Calculated properties

Within r2SCAN+U, the (311̄) dicobalt chloride trihydroxide surface (C2/m) (top layer OHCl, then 2 Co and, on the other side, top layer Co₂O₄H₄, then OHCl) is found to have a surface energy averaged over both terminations of 0.69 J/m2, an energy of occupied surface states above the valence band maximum of 0.19 eV, a bulk CBM minus lowest unoccupied surface-state energy of 0.43 eV and a mean tensile surface stress τ (in-plane average) of -0.1 N/m. Within r2SCAN+U, the (001) Ti₁₅TaO₃₂ surface (P4̄m2) (top layer 4 O, then 4 Ti, 4 O, 4 O and Ti₃Ta and, on the other side, top layer 4 O, then 4 Ti, 4 O, 4 O, 4 Ti, 4 O, 4 O and Ti₃Ta) is found to have a surface energy averaged over both terminations of 1.28 J/m2 and a mean tensile surface stress τ (in-plane average) of 2.5 N/m. The (001) surface of ZrNb5 (Cmmm) (ending in ZrNb2 over 3 Nb and, on the other side, ending in 3 Nb over ZrNb2) was studied in DFT (r2SCAN), where its surface energy averaged over both terminations equals 2.02 J/m2 and its mean tensile surface stress τ (in-plane average) equals 2.2 N/m. the (001) NiPdSi₂ surface (Pmc2₁) (top layer Si, then NiPd) was studied in DFT (r2SCAN), where its surface energy averaged over both terminations equals 1.93 J/m2 and its mean tensile surface stress τ (in-plane average) equals 1.8 N/m. the (101) ordered Hf₀.₇₅Ti₀.₂₅O₂ surface (I4̄2m) (top layer O, then Hf) was studied in DFT (r2SCAN), where its surface energy averaged over both terminations equals 1.50 J/m2, its energy of occupied surface states above the valence band maximum equals 0.15 eV, its bulk CBM minus lowest unoccupied surface-state energy equals 0.27 eV and its mean tensile surface stress τ (in-plane average) equals 1.3 N/m. Within DFT (r2SCAN), the (102) Bi₂Cu₂O₂TeSe surface (P4mm) (top layer half a plane of Cu, then O and, on the other side, top layer half a plane of Cu, then O and Se) is found to have a surface energy averaged over both terminations of 0.46 J/m2 and a mean tensile surface stress τ (in-plane average) of 0.0 N/m. the (100) Y₂FeCoGe₂C surface (Cm) (top layer half a plane of Y, then Ge and Co and, on the other side, top layer half a plane of Y, then C, Y, Ge and Fe) was studied in DFT (r2SCAN), where its surface energy averaged over both terminations equals 1.89 J/m2 and its mean tensile surface stress τ (in-plane average) equals 1.0 N/m. Within DFT (r2SCAN), the (101) CaFe₂Si₂ surface (I4/mmm) (top layer Ca, then Fe and, on the other side, top layer Fe, then Si) is found to have a surface energy averaged over both terminations of 1.72 J/m2 and a mean tensile surface stress τ (in-plane average) of -0.3 N/m. Within DFT (r2SCAN), the (110) TiSnO₄ surface (Cmmm) (top layer O, then Ti and, on the other side, top layer O, then Sn) is found to have a surface energy averaged over both terminations of 1.22 J/m2 and a mean tensile surface stress τ (in-plane average) of 1.1 N/m. the (0001) Ba₅Ga₅Sn surface (P6̄m2) (top layer half a plane of Ba, then BaGa and, on the other side, top layer half a plane of Ba, then BaSn) was studied in DFT (r2SCAN), where its surface energy averaged over both terminations equals 0.53 J/m2 and its mean tensile surface stress τ (in-plane average) equals 0.7 N/m. Within r2SCAN+rVV10, the (001) SrPd₂Bi₂ surface (P2₁/m) (top layer half a plane of Sr, then Bi and, on the other side, top layer half a plane of Sr, then Pd) is found to have a surface energy averaged over both terminations of 1.05 J/m2 and a mean tensile surface stress τ (in-plane average) of -0.3 N/m. Within DFT (r2SCAN), the (100) Ti₆In₂N surface (P4/mmm) (top layer Ti₂In₂, then Ti₄N and, on the other side, top layer Ti₄N, then Ti₂In₂) is found to have a surface energy averaged over both terminations of 1.74 J/m2 and a mean tensile surface stress τ (in-plane average) of 1.9 N/m. Within DFT (r2SCAN), the (001) Mg₂B₂₄C surface (P4̄n2) (top layer half a plane of B, then 10 B and, on the other side, top layer half a plane of B, then Mg) is found to have a surface energy averaged over both terminations of 3.19 J/m2, an energy of occupied surface states above the valence band maximum of 0.98 eV, a bulk CBM minus lowest unoccupied surface-state energy of 1.51 eV and a mean tensile surface stress τ (in-plane average) of 1.6 N/m. the (201̄) TeSe₅ surface (C2) (top layer half a plane of Se, then Se and Se) was studied in r2SCAN+rVV10, where its surface energy averaged over both terminations equals 0.24 J/m2 and its mean tensile surface stress τ (in-plane average) equals 0.3 N/m. Within DFT (r2SCAN), the (001) Ba₄AgZn₃ surface (Pmm2) (top layer Ba, then Zn and Ag and, on the other side, top layer Ba, then Zn, Zn, Ba, Ba and Ag) is found to have a surface energy averaged over both terminations of 0.31 J/m2 and a mean tensile surface stress τ (in-plane average) of 0.5 N/m. the (101̄1) Ti₄SnS₈ surface (R3̄m) (top layer 2 S, then Ti₂Sn and, on the other side, top layer 2 S, then 2 Ti) was studied in DFT (r2SCAN), where its surface energy averaged over both terminations equals 0.47 J/m2 and its mean tensile surface stress τ (in-plane average) equals 0.4 N/m. the (100) DyCr₆Ge₆ surface (Amm2) (top layer 2 Ge, then Ge and, on the other side, top layer Ge, then 3 Cr) was studied in DFT (r2SCAN), where its surface energy averaged over both terminations equals 1.37 J/m2 and its mean tensile surface stress τ (in-plane average) equals 1.5 N/m. Within r2SCAN+rVV10, the (110) ordered CaTe₀.₂Se₀.₈ surface (I4/m) (top layer CaTe, then CaSe and, on the other side, top layer CaSe, then CaSe and CaSe) is found to have a surface energy averaged over both terminations of 0.73 J/m2 and a mean tensile surface stress τ (in-plane average) of 0.7 N/m. the (011̄2) Y₂Zr₃Zn₂ surface (R3m) (top layer Zr, then Zr and Zn and, on the other side, top layer Y, then Y and Zr) was studied in DFT (r2SCAN), where its surface energy averaged over both terminations equals 1.63 J/m2 and its mean tensile surface stress τ (in-plane average) equals 1.3 N/m. the (102) YScPt₂Ga₄ surface (Amm2) (top layer Y, then 2 Ga and, on the other side, top layer Sc, then Ga) was studied in DFT (r2SCAN), where its surface energy averaged over both terminations equals 1.49 J/m2 and its mean tensile surface stress τ (in-plane average) equals 1.7 N/m. The (021) surface of EuNi5As3 (Cmcm) (ending in Ni over Eu and, on the other side, ending in Eu over Ni) was studied in DFT (r2SCAN), where its surface energy averaged over both terminations equals 1.38 J/m2 and its mean tensile surface stress τ (in-plane average) equals 0.8 N/m. the (111) beta-PdCu surface (top layer Pd, then Cu and, on the other side, top layer Cu, then Pd) was studied in DFT (r2SCAN), where its surface energy averaged over both terminations equals 1.91 J/m2 and its mean tensile surface stress τ (in-plane average) equals 1.2 N/m. Within DFT (r2SCAN), the (001) Ca₄YIn₅ surface (P4/mmm) (top layer In, then Ca, In and Y and, on the other side, top layer Ca, then In, Ca, In, Ca, In and Y) is found to have a surface energy averaged over both terminations of 0.92 J/m2 and a mean tensile surface stress τ (in-plane average) of 0.9 N/m. Within DFT (r2SCAN), the (101) Ni₅InP surface (P4/mmm) (top layer Ni, then Ni and InP and, on the other side, top layer Ni, then Ni and Ni) is found to have a surface energy averaged over both terminations of 1.92 J/m2 and a mean tensile surface stress τ (in-plane average) of 0.3 N/m. The (100) surface of YbCd (Pm-3m) (ending in Yb over Cd and, on the other side, ending in Cd over Yb) was studied in DFT (r2SCAN), where its surface energy averaged over both terminations equals 0.99 J/m2 and its mean tensile surface stress τ (in-plane average) equals 0.7 N/m. Within DFT (r2SCAN), the (110) surface of La4Ge3 (I-43d) (ending in Ge over LaGe and, on the other side, ending in LaGe over 2 La) is found to have a surface energy averaged over both terminations of 1.12 J/m2 and a mean tensile surface stress τ (in-plane average) of 0.2 N/m. Within DFT (r2SCAN), the (11-21) surface of ErPdTl (P-62m) (ending in Pd over Tl and, on the other side, ending in 2 Pd over 2 Er) is found to have a surface energy averaged over both terminations of 1.05 J/m2 and a mean tensile surface stress τ (in-plane average) of 1.3 N/m. Within DFT (r2SCAN), the (0001) surface of Ti3O (P312) (ending in half a plane of O over 3 Ti) is found to have a surface energy averaged over both terminations of 1.95 J/m2 and a mean tensile surface stress τ (in-plane average) of 0.3 N/m. The (11-20) surface of Ca3Ga3Ge3O14 (P321) (ending in Ga over 2 Ca and, on the other side, ending in 2 O over 2 Ga) was studied in DFT (r2SCAN), where its surface energy averaged over both terminations equals 0.88 J/m2 and its mean tensile surface stress τ (in-plane average) equals 0.6 N/m. the (011) BaO₃ surface (Aea2) (top layer half a plane of O, then half a plane of Ba and O and, on the other side, top layer half a plane of Ba, then half a plane of O and O) was studied in DFT (r2SCAN), where its surface energy averaged over both terminations equals 0.71 J/m2 and its mean tensile surface stress τ (in-plane average) equals -0.2 N/m. The (10-11) surface of Ba3Mn2WO9 (P-3m1) (ending in MnO2 over BaO and, on the other side, ending in BaO over MnO2) was studied in DFT (r2SCAN), where its surface energy averaged over both terminations equals 1.07 J/m2 and its mean tensile surface stress τ (in-plane average) equals -0.2 N/m. The (110) surface of La3Au3Bi4 (I-43d) (ending in 2 Bi over LaAu and, on the other side, ending in LaAu over Bi) was studied in r2SCAN+rVV10, where its surface energy averaged over both terminations equals 1.08 J/m2 and its mean tensile surface stress τ (in-plane average) equals 0.9 N/m.